DFT results

r²SCAN run on V_O near the HfO2/GaAs(001) interface (Ga-terminated GaAs), 4.4 Å into the amorphous HfO2 from interface 2, the lower cation-terminated (001) face of GaAs against HfO2, at a site bonded to 3 Hf (remark: one site in one model; one charge is only metastable; a lower structure may be missing; the same calculation in HSE06 missed its lab check) finished: +2/+1 CTL relative to the GaAs VBM = 1.27 eV
r²SCAN run on a regular As-As bond with added 2 F near the interface of Al2O3 on As-terminated GaAs(001), 1.0 Å into the GaAs from interface 1, the upper As-terminated (001) face of GaAs against Al2O3 (remark: one site in one model; one charge is only metastable; the passivant doesn't stay bonded at the defect; the defect moves or rebonds away from this site; the same calculation in HSE06 missed its lab check) finished: 0/-2 CTL relative to the GaAs VBM = -0.91 eV, -1/-2 CTL relative to the GaAs VBM = -2.06 eV